{"compound": "a Si dangling bond (backed by three C) near the interface of SiO2 on the polar faces of 4H-SiC", "system": "0.8 Å into the 4H-SiC from interface 1, the Si face, (0001), of 4H-SiC against SiO2, total charge -1, reaction: Si-H → bare Si + H in a nearby bond", "method": "HISS", "remark": "one path at one site in one model; the climb out of an intermediate well exceeds this barrier; more than one step, with one saddle converged; the same calculation in HSE06 missed its lab check", "reverse barrier [eV]": 0.17}
{"compound": "fluorine-covered α-cristobalite SiO2(101) at 4.9 F atoms/nm²", "system": "etch step (*O)2SiF2 + HF(g) + NH3(g) → (*O)SiF3 + *OH + NH3(g) (HF breaking the Si-O back bond, with NH3 as the proton's relay; once the site has reacted with 1 HF), 1.63 nm² cell", "method": "rev-vdW-DF2//r2SCAN+rVV10", "remark": "r2SCAN+rVV10 missed its lab check on barriers; a barrierless path may exist; a higher saddle may lie on the way; the saddle covers only a later part of the step; the saddle covers only part of the step", "reverse activation barrier with respect to the adsorbed final state [eV]": 0.11}
{"compound": "SiO2 on biaxially strained Si0.75Ge0.25(110) (in-plane lattice constant of Si)", "system": "Si dangling bond (backed by three Si, a centre of the Pb family) near the interface, 0.7 Å into the Si0.75Ge0.25 from interface 2, total charge 0, reaction: Si-H + HF → Si-F + H2", "method": "HISS", "remark": "one path at one site in one model; an end point may not be fully relaxed; the products have a lower arrangement; not checked against measurements", "reverse barrier [eV]": 1.37}
{"compound": "silicon (100)-(2×1) surface, dimer dangling bonds each saturated by one H", "system": "reaction Si-H* + MnCp2 → Si-Mn(C5H5)* + CpH (ligand exchange on a hydrogen-ended surface), 1.18 nm² cell", "method": "RPBE//r2SCAN+rVV10", "remark": "not checked against measurements; a higher saddle may lie on the way; a spin crossing wasn't calculated; its electronic state is in doubt; the path was followed in a higher electronic state; the saddle covers only a later part of the step; the saddle covers only part of the step", "Eb,rev referenced to the adsorbed products [eV]": 1.12}
{"compound": "Ge(110) with a full layer of F, one on each top Ge atom", "system": "etch step (*Ge)GeF3 + H(g) → *Ge• + GeHF3(g) (H• breaking the last Ge-Ge back bond; once the site has reacted with 2 F2), 1.36 nm² cell", "method": "RPBE//r2SCAN+rVV10", "remark": "r2SCAN+rVV10 missed its lab check on barriers; a barrierless path may exist; other bonds change too; semilocal DFT tends to lower or remove radicals' barriers", "reverse barrier height referenced to the adsorbed products [eV]": 3.44, "overall barrier height with desorption, max(Ej − Ei) for state j after state i [eV]": 0.52}